Computed values

## BaMgAsH [P4/nmm], neutral H interstitial, 32 atoms/cell
r2SCAN results
net μ_spin per cell: 1 Bohr magnetons
maximum atom-resolved spin moment: 0.207 Bohr magnetons

## MoN [P63/mmc], neutral N vacancy, 32-atom cell
r2SCAN results
mean density of states in a window of roughly ±0.4 eV centred on EF: 0.401 states/eV per atom

## BaNiSe2O8 [R-3]
r2SCAN results
maximum atom-resolved spin moment: 1.714 Bohr magnetons

## Y2Ni6Al3Tl [C2/m]
PET-OMat-S (machine-learned potential) results
formation enthalpy: -0.45 eV/atom

## Sc3TiN4 [Pm-3m], Sc-site Cd, 8.33% Cd-doped
r2SCAN+rVV10 results
mean density of states in a window of roughly ±0.4 eV centred on EF: 0.170 states/eV per atom

## Zr2VN3 [Immm]
LDA results
remark: doubtful: it includes the strain energy of another functional's geometry
formation enthalpy: -2.05 eV/atom

## potassium hexafluoroiridate(V) [R-3m]
SevenNet-0 (machine-learned potential) results
elastic stiffness c44: 4.66 GPa
Voigt-Reuss-Hill Poisson ratio ν_VRH: 0.403
polycrystalline P-wave velocity: 2.179 km s⁻¹
S-wave velocity of the polycrystalline material: 0.879 km s⁻¹
Debye temperature from elastic constants: 117.3 K

## Ba4LaSn3O12 [Im-3m]
r2SCAN results
mean density of states in a window of roughly ±0.4 eV centred on EF: 0.637 states/eV per atom

## ordered Ba1.5Sr0.5HfSe4 [Pm]
MACE-MPA-0+D3(BJ) (machine-learned potential) results
maximum zone-centre vibrational frequency of the computational cell: 257.7 1/cm

## PtCu4 [I4/mmm], (1 0 1) face, 10.8 Å thin film
HSE06 results
computed VBM–CBM gap: 0.00 eV

## ordered W0.75Mo1.25N [Pmm2]
AM05 results
mean density of states in a window of roughly ±0.4 eV centred on EF: 0.653 states/eV per atom

## CsRbPtC2 [P3m1]
HSE06 results
remark: doubtful
reciprocal of the direction-averaged inverse hole effective mass: 0.419 m_0

## Sr2CaZn9 [C2/m], neutral Sr vacancy, 36-atom cell, from the pure elements
r2SCAN results
formation enthalpy: 1.35 eV

## KCr3O8 [P-1]
HISS results
computed largest eigenvalue gap in the neighborhood of the Fermi level: 3.755 eV
computed energy separation between the highest filled and lowest empty states: 3.755 eV
maximum atom-resolved spin moment: 2.560 Bohr magnetons

## Zr3Al2 [P42/mnm], (100) surface, 3.8 Å film
LDA results
remark: doubtful: it includes the strain energy of another functional's geometry
surface energy σ: 2.11 J/m^2

## ordered Ta1.6Nb0.4C [P-1], Ta-site Ti (site 1 of 4), substitution level 1/16
PBEsol results
mean density of states in a window of roughly ±0.4 eV centred on EF: 0.376 states/eV per atom

## Cs2Rb2K4Pd3PtTe8 [P1]
PBEsol results
formation enthalpy: -0.78 eV/atom

## Ba3LaS4 [P2/c], neutral Ba vacancy (site 2 of 3), 32-atom cell, from the pure elements
HSE06 results
remark: doubtful: it includes the strain energy of another functional's geometry
formation enthalpy: 1.90 eV

## MnAl2Ga [P4_2/mnm]
MVS results
maximum atom-resolved spin moment: 1.267 Bohr magnetons

## Ba2Mg2ScBi4 [C2/m], (0 0 1) face, 21.6 Å thin film
LDA results
computed VBM–CBM gap: 0.00 eV

## SrMg11Pt [C2/m], Sr-site La, substitution level 1/4
OFR2 results
mean density of states in a window of roughly ±0.4 eV centred on EF: 0.495 states/eV per atom

## SrPdMnGe2 [I-4m2], (1 0 0) face, 6.4 Å thin film
PBEsol results
average nearest-neighbor distance ⟨dNN⟩: 2.588 Å
slab thickness d between the centres of the outermost atoms: 4.411 Å
min. internuclear distance: 2.407 Å

## YWC2 [Pnma], (1 1 0) face, 4.3 Å thin film
HSE12s+SOC results
remark: doubtful: it includes the strain energy of another functional's geometry
surface energy σ: 2.21 J/m^2

## Zr3Ta2AlC2 [P3m1], (11-20) surface, 6.3 Å film
SevenNet-0 (machine-learned potential) results
surface energy σ: 2.04 J/m^2

## Ba2CuP2O8 [C2/m]
r2SCAN results
remark: not the ground state
magnetic moment: 0.08 μB/atom

## ordered Sn0.5Ge0.5PtO4 [Immm]
HISS results
computed VBM–CBM gap: 2.62 eV

## Cr9LiSi17 [C2]
PBEsol+DMFT results
largest paramagnetic-state d-shell local moment at long times: 0.335 Bohr magnetons
largest instantaneous d-electron local moment: 1.879 Bohr magnetons

## Ag4Al3 [Cm]
HSE06 results
mean density of states in a window of roughly ±0.2 eV centred on EF: 0.265 states/eV per atom

## Sn3Ge3Se4Te2 [Cm]
PET-OMat-S (machine-learned potential) results
modulus of rigidity (Hill average): 15.89 GPa
isotropic Young's modulus in the Voigt–Reuss–Hill (VRH) scheme: 40.51 GPa
Voigt-Reuss-Hill Poisson ratio ν_VRH: 0.275

## Y2Hf2Ir3 [R-3m], (10-11) surface, 3.9 Å film
HISS results
remark: doubtful: it includes the strain energy of another functional's geometry
surface energy σ: 1.98 J/m^2

## IrCu3Al6, (11-20)-oriented film, t ≈ 8 Å, outermost Al atoms replaced with Co
HSE06 results
remark: doubtful
work function: 4.36 eV

## MnReAu2Ga4 [C2/m]
r2SCAN results
magnetic moment: 0.46 μB/atom